DFT results

We ran BEEF-vdW, on RPBE's structures on Ti4PdTe8(0001) (space group P3m1, #156) (slab: large) and found that its Cl adsorption energy (BEEF-vdW) is 0.26 eV.